Relaxed structures from a DFT study of these cases:
- (ethylcyclopentadienyl)(pyrrolyl)ruthenium adsorbed on a full inhibitor layer of (dimethylamino)trimethylsilane (bound by SiMe3(NMe2) + H* → SiC3H9* + C2H7N; 2.8 per nm²) on amorphous SiO2 with 4.1 OH per nm²
- the reaction O-H* + Ru(EtCp)(NC4H4) → O-Ru(EtCp)* + pyrrole (Ru(EtCp)(NC4H4) = (ethylcyclopentadienyl)(pyrrolyl)ruthenium) at a full inhibitor layer of (dimethylamino)trimethylsilane (bound by SiMe3(NMe2) + H* → SiC3H9* + C2H7N; 2.8 per nm²) on amorphous SiO2 with 4.1 OH per nm²
- the reaction O-[C3H9Si]* + Ru(EtCp)(NC4H4) → O-Ru(NC4H4)* + [C3H9Si]EtCp (Ru(EtCp)(NC4H4) = (ethylcyclopentadienyl)(pyrrolyl)ruthenium) at a full inhibitor layer of (dimethylamino)trimethylsilane (bound by SiMe3(NMe2) + H* → SiC3H9* + C2H7N; 2.8 per nm²) on amorphous SiO2 with 4.1 OH per nm²
- (ethylcyclopentadienyl)(pyrrolyl)ruthenium adsorbed on a full inhibitor layer of (dimethylamino)trimethylsilane (bound by SiMe3(NMe2) + H* → SiC3H9* + C2H7N; 2.8 per nm²), less one molecule per cell, on amorphous SiO2 with 4.1 OH per nm²
- the reaction O-H* + Ru(EtCp)(NC4H4) → O-Ru(EtCp)* + pyrrole (Ru(EtCp)(NC4H4) = (ethylcyclopentadienyl)(pyrrolyl)ruthenium) at a full inhibitor layer of (dimethylamino)trimethylsilane (bound by SiMe3(NMe2) + H* → SiC3H9* + C2H7N; 2.8 per nm²), less one molecule per cell, on amorphous SiO2 with 4.1 OH per nm²
- the reaction O-[C3H9Si]* + Ru(EtCp)(NC4H4) → O-Ru(NC4H4)* + [C3H9Si]EtCp (Ru(EtCp)(NC4H4) = (ethylcyclopentadienyl)(pyrrolyl)ruthenium) at a full inhibitor layer of (dimethylamino)trimethylsilane (bound by SiMe3(NMe2) + H* → SiC3H9* + C2H7N; 2.8 per nm²), less one molecule per cell, on amorphous SiO2 with 4.1 OH per nm²

They can include metastable forms and reference structures, such as a clean host or a free molecule. Learned potentials proposed many of the starting structures, and made any amorphous part.

A slab (C23H57NO60RuSi33), relaxed in r2SCAN+rVV10 with the first 34 atoms held:
175
Lattice="12.0481 0 0 -0.1842 12.0409 0 0 0 32.5" pbc="T T F"
H 6.495 8.504 6
H 1.397 2.37 6.221
H 5.891 4.253 6.189
H 11.44 11.547 6.236
O 0.269 11.591 6.618
O 0.771 2.226 6.933
O 8.161 3.645 7.092
H 10.633 4.226 7.212
Si 6.606 3.958 7.436
Si 6.571 8.685 7.449
Si 0.771 0.764 7.654
O 7.192 10.182 7.744
H 2.94 4.14 7.884
Si 9.444 3.98 8.027
O 5.941 2.668 8.148
O 7.549 7.546 8.092
O 5.076 8.57 8.086
O 2.237 0.405 8.21
O 6.488 5.182 8.481
O 9.145 0.083 8.704
O 11.695 0.874 8.784
O 9.067 5.368 8.81
O 3.884 10.753 8.875
O 9.703 2.679 8.951
Si 7.654 6.183 8.968
Si 7.948 10.878 9.001
Si 3.326 0.06 9.347
Si 10.2 1.178 9.301
Si 4.285 9.267 9.312
O 8.806 9.659 9.647
O 2.968 8.441 9.835
O 6.863 11.426 10.101
O 5.329 9.28 10.562
O 2.308 11.819 10.685
Si 3.041 4.297 9.328
O 3.098 5.893 9.461
Si 5.365 2.498 9.644
O 4.47 1.154 9.657
O 4.388 3.721 10.007
O 1.808 3.618 10.135
O 7.371 6.418 10.545
Si 2.872 7.02 10.561
O 6.616 2.592 10.651
O 10.365 1.128 10.908
O 1.4 6.751 11.204
Si 9.122 9.499 11.245
O 11.769 3.289 11.58
O 4.107 7.068 11.622
O 10.567 10.124 11.551
Si 1.337 3.328 11.659
Si 7.072 11.547 11.712
O 9.066 3.209 11.751
O 9.021 7.978 11.77
Si 10.469 2.392 11.931
Si 7.613 2.475 11.909
Si 5.02 8.394 11.941
Si 7.734 7.009 12.007
Si 1.955 0.308 12.098
O 7.983 0.901 12.051
O 8.045 10.333 12.111
O 2.003 1.939 12.204
O 0.239 11.935 12.32
O 6.434 7.861 12.529
O 1.791 4.588 12.617
Si 1.187 6.106 12.675
O 5.776 11.496 12.68
Si 11.313 10.762 12.826
O 4.128 9.272 12.974
O 8.148 5.889 13.093
O 2.643 11.554 13.193
O 6.903 2.959 13.259
O 11.737 5.985 13.298
O 0.168 9.53 13.378
O 10.712 1.919 13.453
O 1.859 7.264 13.62
Si 3.364 10.319 13.949
O 10.298 11.413 13.933
Si 1.061 8.539 14.28
Si 5.835 11.67 14.326
H 3.882 2.397 14.532
H 4.436 4.062 14.497
Si 10.149 0.875 14.553
Si 8.476 5.352 14.599
Si 7.388 2.385 14.748
O 6.169 1.146 14.76
O 8.624 3.761 14.845
O 2.263 9.486 14.848
O 8.62 1.261 14.874
Si 11.442 6.288 14.879
H 8.195 8.178 14.946
O 7 10.735 14.91
O 4.434 11.044 14.907
H 1.649 0.374 15.04
C 3.98 3.299 15.137
O 9.876 6.05 15.116
O -0.047 7.8 15.241
H 9.485 9.333 15.247
H 2.977 3.645 15.387
O 7.284 5.883 15.595
C 8.675 8.779 15.721
H 3.383 6.095 15.797
O 0.266 5.337 15.878
H 11.361 9.991 15.927
O 10.928 0.983 15.975
H 6.837 5.101 15.955
C 1.669 0.602 16.106
O 6.678 3.078 16.101
H 1.899 1.664 16.198
H 2.657 7.616 16.319
Si 7.379 9.957 16.301
H 5.584 8.242 16.377
H 2.49 0.032 16.541
H 8.766 3.618 16.54
H 9.097 8.095 16.452
Si 5.096 2.987 16.597
C 2.847 6.583 16.611
Si 0.032 0.197 16.862
H 4.727 0.539 16.95
C 11.59 10.407 16.902
C 5.864 9.103 16.99
H 5.018 9.792 17.005
Si 1.301 5.704 17.136
H 11 4.372 17.242
H 8.78 11.821 17.2
H 0.436 9.903 17.283
H 2.452 3.51 17.444
H 5.288 5.348 17.429
N 9.078 3.519 17.545
H 3.514 6.627 17.476
C 4.734 1.433 17.572
H 10.754 10.158 17.561
C 7.963 11.202 17.574
H 7.237 6.866 17.768
H 7.132 11.867 17.828
H 0.777 3.42 17.907
C 1.657 4.057 17.944
C 5.091 4.367 17.867
H 0.039 7.686 17.929
C 10.335 3.914 17.957
H 6.029 8.757 18.014
H 3.761 1.513 18.066
H 5.479 1.297 18.363
H 7.455 2.436 18.425
C 0.436 6.781 18.393
H 9.749 7.591 18.363
H 4.175 4.439 18.45
H 8.29 10.706 18.494
C 8.421 2.879 18.585
H 5.91 4.15 18.557
C 12.006 0.703 18.66
C 7.711 6.742 18.731
H 0.332 1.701 18.874
H 11.665 6.258 18.889
H 10.988 0.616 19.049
H 1.945 4.179 18.992
C 9.056 7.107 19.032
Ru 8.86 4.949 19.175
H 1.154 7.088 19.16
H 0.398 12.036 19.215
C 10.5 3.505 19.301
C 9.297 2.847 19.692
H 11.386 3.647 19.897
C 7.157 6.115 19.884
H 6.155 5.726 19.971
C 9.338 6.681 20.365
H 9.088 2.389 20.644
C 8.165 6.052 20.899
H 10.28 6.793 20.882
H 7.29 4.696 22.278
C 7.996 5.531 22.288
H 8.951 5.135 22.645
H 6.537 7.017 22.906
C 7.498 6.621 23.24
H 8.203 7.453 23.28
H 7.373 6.229 24.25

A slab (C19H52O60RuSi33), relaxed in r2SCAN+rVV10 with the first 34 atoms held:
165
Lattice="12.0481 0 0 -0.1842 12.0409 0 0 0 32.5" pbc="T T F"
H 6.495 8.504 6
H 1.397 2.37 6.221
H 5.891 4.253 6.189
H 11.44 11.547 6.236
O 0.269 11.591 6.618
O 0.771 2.226 6.933
O 8.161 3.645 7.092
H 10.633 4.226 7.212
Si 6.606 3.958 7.436
Si 6.571 8.685 7.449
Si 0.771 0.764 7.654
O 7.192 10.182 7.744
H 2.94 4.14 7.884
Si 9.444 3.98 8.027
O 5.941 2.668 8.148
O 7.549 7.546 8.092
O 5.076 8.57 8.086
O 2.237 0.405 8.21
O 6.488 5.182 8.481
O 9.145 0.083 8.704
O 11.695 0.874 8.784
O 9.067 5.368 8.81
O 3.884 10.753 8.875
O 9.703 2.679 8.951
Si 7.654 6.183 8.968
Si 7.948 10.878 9.001
Si 3.326 0.06 9.347
Si 10.2 1.178 9.301
Si 4.285 9.267 9.312
O 8.806 9.659 9.647
O 2.968 8.441 9.835
O 6.863 11.426 10.101
O 5.329 9.28 10.562
O 2.308 11.819 10.685
Si 3.037 4.295 9.332
O 3.07 5.89 9.495
Si 5.367 2.498 9.644
O 4.47 1.155 9.657
O 4.391 3.724 10.006
O 1.806 3.602 10.129
O 7.351 6.431 10.537
O 6.626 2.588 10.642
Si 2.86 7.03 10.586
O 10.389 1.136 10.904
Si 9.123 9.499 11.244
O 1.403 6.776 11.27
O 10.571 10.111 11.549
O 11.775 3.31 11.593
O 4.103 7.085 11.639
Si 1.343 3.328 11.659
Si 7.079 11.551 11.714
O 9.076 3.205 11.761
O 9.018 7.975 11.766
Si 10.485 2.392 11.937
Si 7.627 2.456 11.898
Si 5.019 8.409 11.948
O 8.029 0.89 12.01
Si 7.724 7.018 11.991
Si 1.964 0.309 12.101
O 8.034 10.319 12.109
O 2 1.938 12.201
O 0.254 11.918 12.315
O 6.431 7.866 12.543
O 1.833 4.582 12.608
Si 1.226 6.093 12.736
O 5.799 11.552 12.708
Si 11.339 10.737 12.819
O 4.152 9.3 12.99
O 8.124 5.882 13.063
O 6.884 2.884 13.245
O 2.669 11.581 13.204
O 0.219 9.505 13.334
O 10.748 1.893 13.445
O 11.805 5.923 13.409
O 1.901 7.248 13.687
O 10.326 11.38 13.927
H 4.434 3.507 13.995
Si 3.382 10.346 13.968
Si 1.087 8.543 14.294
Si 5.863 11.691 14.362
Si 10.182 0.846 14.543
H 3.738 1.976 14.525
Si 8.52 5.303 14.532
Si 7.46 2.399 14.742
O 8.633 3.736 14.739
H 8.763 8.357 14.719
O 8.651 1.238 14.842
C 3.942 3.001 14.83
O 6.227 1.144 14.866
O 2.278 9.51 14.854
O 7.016 10.703 14.891
O 4.456 11.063 14.932
H 2.989 3.511 15.001
Si 11.438 6.31 14.959
H 1.669 0.361 15.124
O 9.853 6.076 15.071
O -0.062 7.848 15.238
O 7.269 5.805 15.528
H 5.566 8.088 15.519
H 9.664 9.609 15.528
H 7.077 6.749 15.567
C 8.887 8.861 15.681
O 10.938 0.938 15.964
O 6.664 3.141 16.051
O 0.146 5.445 16.103
H 4.587 5.522 16.09
C 1.685 0.686 16.165
H 1.89 1.758 16.158
H 2.84 6.933 16.176
Si 7.336 9.735 16.165
Si 5.014 3.109 16.338
H 11.706 9.96 16.347
H 9.255 8.133 16.404
C 5.897 8.567 16.449
H 2.521 0.18 16.65
H 5.031 9.115 16.827
Si 0.052 0.337 16.961
C 4.763 4.879 16.955
C 2.331 7.126 17.12
H 1.959 8.152 17.093
H 6.135 7.788 17.183
H 4.768 0.864 17.308
C 11.681 10.556 17.257
H 9.991 4.338 17.491
Ru 7.164 4.734 17.454
Si 0.923 5.956 17.489
H 8.413 11.478 17.52
H 3.861 4.876 17.568
H 5.446 5.489 17.629
C 4.632 1.881 17.682
H 1.911 3.674 17.66
C 7.616 10.752 17.701
H 10.726 10.357 17.752
H 9.245 1.824 17.946
H 3.083 7.079 17.912
H 0.428 10.191 17.915
H 3.603 1.977 18.032
H 6.719 11.307 17.989
C 9.144 4.537 18.133
H 11.31 7.696 18.113
H 7.531 1.643 18.218
H 9 6.782 18.15
C 1.479 4.401 18.35
H 5.294 2.031 18.538
H 11.561 2.206 18.502
C 8.622 5.831 18.492
H 7.91 10.125 18.548
C 11.93 1.187 18.614
C 11.831 6.888 18.634
C 8.444 2.059 18.651
C 8.308 3.543 18.761
H 0.625 3.923 18.832
H 0.842 1.233 19.134
H 2.213 4.614 19.132
H 11.099 6.252 19.129
H 11.232 0.647 19.256
C 7.493 5.646 19.339
H 0.394 7.357 19.411
C 7.291 4.228 19.501
H 6.89 6.432 19.771
H 8.841 0.34 19.912
C 8.701 1.417 20.014
H 6.514 3.759 20.087
H 9.59 1.837 20.487
H 7.856 1.583 20.686

A slab (C20H49NO60RuSi32), relaxed in r2SCAN+rVV10 with the first 34 atoms held:
163
Lattice="12.0481 0 0 -0.1842 12.0409 0 0 0 30" pbc="T T F"
H 6.495 8.504 6
H 1.397 2.37 6.221
H 5.891 4.253 6.189
H 11.44 11.547 6.235
O 0.269 11.591 6.618
O 0.771 2.226 6.933
O 8.161 3.645 7.092
H 10.633 4.226 7.212
Si 6.606 3.958 7.436
Si 6.571 8.685 7.449
Si 0.771 0.764 7.654
O 7.192 10.182 7.744
H 2.94 4.14 7.884
Si 9.444 3.98 8.027
O 5.941 2.668 8.148
O 7.549 7.546 8.092
O 5.076 8.57 8.086
O 2.237 0.405 8.21
O 6.488 5.182 8.481
O 9.145 0.083 8.704
O 11.695 0.874 8.784
O 9.067 5.368 8.81
O 3.884 10.753 8.875
O 9.703 2.679 8.951
Si 7.654 6.183 8.968
Si 7.948 10.878 9.001
Si 3.326 0.06 9.346
Si 10.2 1.178 9.301
Si 4.285 9.267 9.312
O 8.806 9.659 9.647
O 2.968 8.441 9.835
O 6.863 11.426 10.101
O 5.329 9.28 10.562
O 2.308 11.819 10.685
Si 3.013 4.302 9.33
O 3.034 5.897 9.461
O 4.472 1.161 9.661
Si 5.359 2.515 9.66
O 4.375 3.74 9.99
O 1.796 3.617 10.155
O 7.28 6.457 10.511
Si 2.861 7.022 10.576
O 6.539 2.633 10.774
O 10.333 1.088 10.907
Si 9.222 9.471 11.205
O 1.419 6.789 11.277
O 10.705 10.005 11.476
O 11.734 3.261 11.557
O 4.143 7.039 11.585
Si 1.301 3.325 11.672
O 9.01 7.953 11.696
Si 7.119 11.458 11.722
O 9.044 3.168 11.76
Si 10.453 2.354 11.924
Si 7.662 7.085 11.936
Si 4.97 8.411 11.919
Si 7.602 2.447 11.979
Si 2.001 0.302 12.13
O 7.894 0.863 12.079
O 8.221 10.363 12.09
O 1.977 1.936 12.21
O 0.313 11.842 12.354
O 6.414 7.985 12.524
O 1.692 4.584 12.65
Si 1.172 6.133 12.746
Si 11.406 10.627 12.794
O 5.935 11.171 12.797
O 3.977 9.257 12.87
O 7.948 5.955 13.043
O 11.702 6.166 13.316
O 0.243 9.387 13.338
O 2.749 11.633 13.256
O 10.707 1.847 13.427
O 7.095 2.84 13.468
O 1.943 7.197 13.72
O 10.33 11.274 13.838
Si 3.352 10.292 13.95
Si 1.141 8.489 14.345
Si 5.953 11.268 14.444
Si 10.263 0.715 14.499
Si 8.295 6.208 14.615
H 4.367 3.517 14.702
O 9.658 7.09 14.675
O 6.144 0.793 14.824
Si 7.307 1.903 14.794
Si 11.189 6.606 14.822
H 6.666 7.702 14.848
O 8.719 1.108 14.852
O 2.268 9.512 14.878
H 0.633 3.305 15.029
H 5.197 5.059 14.958
O 4.522 10.72 14.96
O 7.116 10.438 15.173
O 7.064 6.974 15.338
O 8.658 4.855 15.406
O 0.08 7.827 15.374
C 4.654 4.253 15.459
H 1.844 2.137 15.584
H 7.994 4.195 15.695
O 11.145 0.774 15.832
C 1.055 2.821 15.911
H 3.733 4.674 15.87
O 11.344 5.394 15.874
H 10.538 4.867 15.98
O 7.076 2.863 16.076
H 9.962 10.117 16.227
H 1.515 3.602 16.522
H 9.307 8.513 16.549
H 9.704 3.207 16.848
Si 5.665 3.466 16.806
Si 7.56 10.253 16.793
H 4.464 1.29 16.907
Si 11.827 1.877 16.882
C 9.274 9.555 16.863
H 3.912 6.946 16.997
H 3.018 10.394 17.121
H 1.331 6.139 17.171
H 0.385 9.619 17.2
H 8.503 0.533 17.32
H 6.333 8.135 17.259
H 5.294 9.54 17.534
H 6.761 0.367 17.567
C 4.69 2.098 17.607
C 10.441 2.903 17.592
H 6.705 5.565 17.62
C 6.313 9.157 17.637
C 7.536 11.899 17.666
H 3.738 2.515 17.95
C 3.364 6.748 17.906
H 9.651 9.613 17.889
H 1.513 0.485 17.994
C 2.003 6.318 17.998
C 1.055 9.791 18.028
C 2.42 10.205 17.998
H 10.818 3.801 18.087
C 6.32 4.649 18.074
H 11.179 6.205 18.211
C 0.596 0.994 18.29
H 9.905 2.313 18.341
H 5.195 1.676 18.478
H 7.132 4.177 18.634
H 6.541 9.122 18.706
H 7.701 11.718 18.732
H 11.988 0.255 18.755
H 5.537 4.928 18.78
Ru 2.235 8.252 18.961
H 0.86 1.731 19.055
C 3.874 6.885 19.237
C 11.185 6.387 19.287
N 0.598 9.666 19.328
C 1.663 6.187 19.386
H 11.206 7.467 19.442
C 2.818 10.332 19.358
H 4.872 7.199 19.499
H 10.258 5.985 19.702
H 3.785 10.635 19.729
H 0.288 4.646 19.848
C 0.35 5.738 19.947
C 2.829 6.529 20.144
C 1.675 9.984 20.134
H 0.344 5.945 21.021
H 2.895 6.524 21.221
H 1.573 9.985 21.208

A slab (C20H49NO60RuSi32), relaxed in r2SCAN+rVV10 with the first 34 atoms held:
163
Lattice="12.0481 0 0 -0.1842 12.0409 0 0 0 30" pbc="T T F"
H 6.495 8.504 6
H 1.397 2.37 6.221
H 5.891 4.253 6.189
H 11.44 11.547 6.236
O 0.269 11.591 6.618
O 0.771 2.226 6.933
O 8.161 3.645 7.092
H 10.633 4.226 7.212
Si 6.606 3.958 7.436
Si 6.571 8.685 7.449
Si 0.771 0.764 7.654
O 7.192 10.182 7.744
H 2.94 4.14 7.884
Si 9.444 3.98 8.027
O 5.941 2.668 8.148
O 7.549 7.546 8.092
O 5.076 8.57 8.086
O 2.237 0.405 8.21
O 6.488 5.182 8.481
O 9.145 0.083 8.704
O 11.695 0.874 8.784
O 9.067 5.368 8.81
O 3.884 10.753 8.875
O 9.703 2.679 8.951
Si 7.654 6.183 8.968
Si 7.948 10.878 9.001
Si 3.326 0.06 9.346
Si 10.2 1.178 9.301
Si 4.285 9.267 9.312
O 8.806 9.659 9.647
O 2.968 8.441 9.835
O 6.863 11.426 10.101
O 5.329 9.28 10.562
O 2.308 11.819 10.685
Si 3.013 4.304 9.326
O 3.045 5.9 9.45
O 4.471 1.16 9.661
Si 5.355 2.515 9.655
O 4.372 3.739 9.991
O 1.794 3.622 10.148
O 7.29 6.454 10.515
Si 2.863 7.019 10.568
O 6.541 2.636 10.757
O 10.337 1.101 10.908
Si 9.215 9.479 11.211
O 1.417 6.775 11.257
O 10.692 10.024 11.498
O 11.735 3.28 11.551
O 4.142 7.036 11.582
O 9.037 3.185 11.746
Si 1.303 3.33 11.667
O 9.011 7.961 11.704
Si 7.114 11.471 11.721
Si 10.449 2.377 11.914
Si 7.672 7.079 11.943
Si 4.972 8.406 11.918
Si 7.597 2.459 11.965
Si 2.001 0.298 12.131
O 7.896 0.876 12.072
O 8.205 10.365 12.091
O 1.968 1.932 12.196
O 0.322 11.826 12.388
O 6.413 7.967 12.53
O 1.712 4.585 12.643
Si 1.181 6.133 12.734
Si 11.378 10.639 12.83
O 5.923 11.203 12.792
O 3.987 9.256 12.872
O 7.976 5.95 13.047
O 11.717 6.141 13.314
O 2.766 11.64 13.251
O 10.69 1.885 13.422
O 7.061 2.869 13.439
O 0.16 9.383 13.419
O 1.939 7.223 13.689
O 10.297 11.325 13.846
Si 3.353 10.291 13.947
Si 1.122 8.48 14.368
Si 5.934 11.309 14.438
Si 10.209 0.77 14.491
H 4.293 3.442 14.553
Si 8.332 6.166 14.624
H 5.173 4.967 14.708
O 9.701 7.031 14.716
O 6.086 0.837 14.811
O 8.662 1.155 14.827
Si 7.252 1.946 14.777
Si 11.232 6.533 14.842
H 6.648 7.601 14.81
H 1.881 1.779 14.913
O 2.25 9.526 14.858
O 4.523 10.717 14.961
H 0.835 3.191 15.159
O 7.129 10.524 15.164
C 4.587 4.226 15.257
O 7.097 6.935 15.344
O 8.689 4.802 15.406
O 0.115 7.751 15.407
H 3.671 4.717 15.598
C 1.386 2.396 15.667
H 8.01 4.168 15.724
O 11.374 5.266 15.835
O 11.023 0.877 15.855
H 10.543 4.766 15.893
O 7.004 2.914 16.055
H 9.396 8.711 16.223
H 2.17 2.872 16.259
H 10.051 10.34 16.387
H 1.279 11.27 16.604
Si 5.558 3.54 16.689
Si 0.263 1.396 16.757
H 3.964 7.04 16.757
C 9.321 9.636 16.792
Si 7.604 10.332 16.769
H 4.35 1.371 16.902
H 6.319 8.229 17.19
H 8.562 0.603 17.335
C 3.057 7.236 17.312
H 6.636 5.649 17.42
C 0.925 11.916 17.411
H 3.068 9.467 17.52
H 6.816 0.442 17.563
C 4.634 2.186 17.571
H 2.156 5.197 17.603
C 6.381 9.224 17.629
H 5.381 9.662 17.63
C 2.589 8.523 17.724
C 7.588 11.968 17.664
H 11.166 3.336 17.793
C 2.11 6.265 17.764
H 9.608 9.421 17.826
C 6.063 4.851 17.894
H 1.971 0.133 18.033
H 3.72 2.601 18.008
H 0.234 11.331 18.023
C 11.635 2.419 18.155
H 5.166 5.308 18.326
H 11.093 6.322 18.301
H 5.224 1.775 18.393
C 1.356 8.34 18.42
C 1.055 6.942 18.456
H 10.892 1.858 18.728
H 6.656 4.43 18.71
H 6.682 9.105 18.675
H 7.739 11.773 18.73
H 0.384 2.711 18.844
H 0.758 9.126 18.852
C 11.891 6.306 19.054
H 0.061 5.252 19.241
Ru 2.948 7.314 19.477
H 5.835 6.96 19.97
H 11.141 8.015 20.173
C 11.409 6.97 20.339
C 4.893 7.082 20.48
H 10.524 6.462 20.726
H 4.119 4.982 20.775
H 4.69 9.297 20.781
C 3.997 6.049 20.881
C 4.296 8.301 20.904
H 0.143 6.933 21.099
N 2.892 6.566 21.533
C 3.073 7.936 21.538
H 2.354 8.582 22.018

A slab (C20H49NO60RuSi32), relaxed in r2SCAN+rVV10 with the first 34 atoms held:
163
Lattice="12.0481 0 0 -0.1842 12.0409 0 0 0 30" pbc="T T F"
H 6.495 8.504 6
H 1.397 2.37 6.221
H 5.891 4.253 6.189
H 11.44 11.547 6.236
O 0.269 11.591 6.618
O 0.771 2.226 6.933
O 8.161 3.645 7.092
H 10.633 4.226 7.212
Si 6.606 3.958 7.436
Si 6.571 8.685 7.449
Si 0.771 0.764 7.654
O 7.192 10.182 7.744
H 2.94 4.14 7.884
Si 9.444 3.98 8.027
O 5.941 2.668 8.148
O 7.549 7.546 8.092
O 5.076 8.57 8.086
O 2.237 0.405 8.21
O 6.488 5.182 8.481
O 9.145 0.083 8.704
O 11.695 0.874 8.784
O 9.067 5.368 8.81
O 3.884 10.753 8.875
O 9.703 2.679 8.951
Si 7.654 6.183 8.968
Si 7.948 10.878 9.001
Si 3.326 0.06 9.346
Si 10.2 1.178 9.301
Si 4.285 9.267 9.312
O 8.806 9.659 9.647
O 2.968 8.441 9.835
O 6.863 11.426 10.101
O 5.329 9.28 10.562
O 2.308 11.819 10.685
Si 3.014 4.304 9.327
O 3.04 5.899 9.454
O 4.471 1.161 9.661
Si 5.355 2.516 9.656
O 4.374 3.741 9.991
O 1.796 3.616 10.148
O 7.287 6.451 10.516
Si 2.859 7.02 10.571
O 6.54 2.637 10.76
O 10.337 1.099 10.906
Si 9.213 9.476 11.212
O 1.414 6.778 11.264
O 10.697 9.999 11.503
O 11.737 3.279 11.55
O 4.137 7.04 11.587
O 9.042 3.19 11.737
Si 1.305 3.328 11.667
O 9.002 7.959 11.703
Si 7.116 11.477 11.718
Si 10.451 2.377 11.909
Si 7.664 7.08 11.944
Si 4.967 8.41 11.921
Si 7.604 2.464 11.963
Si 1.991 0.294 12.129
O 7.902 0.88 12.071
O 8.205 10.369 12.09
O 1.966 1.929 12.197
O 0.307 11.831 12.367
O 6.406 7.967 12.531
O 1.713 4.584 12.642
Si 1.185 6.132 12.741
Si 11.386 10.63 12.825
O 5.914 11.219 12.778
O 3.987 9.261 12.88
O 7.973 5.956 13.054
O 11.722 6.136 13.329
O 2.735 11.624 13.258
O 10.687 1.881 13.416
O 7.086 2.878 13.442
O 0.199 9.398 13.422
O 1.942 7.22 13.695
O 10.298 11.31 13.836
Si 3.347 10.288 13.96
Si 1.14 8.478 14.381
Si 5.922 11.333 14.422
Si 10.218 0.756 14.48
Si 8.34 6.18 14.626
H 4.267 3.656 14.74
O 9.704 7.054 14.716
O 6.088 0.859 14.801
O 8.675 1.141 14.832
Si 7.271 1.95 14.776
H 5.319 5.074 14.802
Si 11.233 6.55 14.848
H 6.612 7.562 14.821
H 1.885 1.884 14.859
O 2.272 9.507 14.897
O 4.516 10.748 14.956
H 0.779 3.249 15.097
O 7.116 10.542 15.142
C 4.699 4.409 15.406
O 8.717 4.816 15.402
O 7.114 6.942 15.362
O 0.108 7.772 15.412
C 1.364 2.483 15.61
H 8.051 4.162 15.705
O 11.063 0.851 15.828
H 3.878 5.006 15.814
H 10.516 4.799 15.898
O 11.354 5.292 15.86
O 7.057 2.913 16.059
H 2.127 2.999 16.199
H 9.368 8.739 16.316
H 9.973 10.397 16.362
H 1.415 11.356 16.552
Si 0.297 1.427 16.703
Si 5.678 3.611 16.767
C 9.268 9.7 16.82
Si 7.541 10.355 16.757
H 4.371 1.504 16.934
H 6.31 8.223 17.147
H 8.445 0.635 17.352
C 1.05 12.003 17.353
H 0.995 4.917 17.465
H 6.955 5.596 17.542
N 2.492 6.442 17.483
H 5.288 9.64 17.454
H 6.698 0.441 17.553
C 4.67 2.301 17.62
C 6.296 9.229 17.566
H 11.051 3.258 17.749
C 7.478 11.984 17.665
H 10.368 6.857 17.781
H -0.098 9.051 17.791
H 2.1 0.285 17.937
H 9.564 9.574 17.864
H 3.761 2.768 18.013
C 6.386 4.791 18.011
C 1.778 5.392 18.034
H 0.411 11.404 18.004
C 11.614 2.396 18.111
H 4.125 7.604 18.241
C 3.414 6.817 18.443
H 5.201 1.856 18.464
H 5.588 5.247 18.598
H 6.508 9.152 18.637
H 10.933 1.773 18.696
H 7.044 4.253 18.698
H 7.618 11.782 18.731
H 0.341 2.769 18.786
C 0.061 8.721 18.806
H 9.326 4.942 18.88
C 10.237 6.904 18.865
H 9.31 7.467 19.035
C 2.249 5.085 19.344
Ru 1.449 7.131 19.28
H 11.03 4.958 19.356
C 10.086 5.499 19.429
C 11.387 7.663 19.446
H 1.742 10.021 19.517
C 3.303 6.006 19.609
C 1.046 9.22 19.713
H 1.889 4.308 20
H 9.788 5.517 20.48
H 3.91 6.065 20.5
C -0.098 7.505 20.754
C 0.95 8.463 20.918
H 11.635 6.787 21.495
H 1.554 8.594 21.802
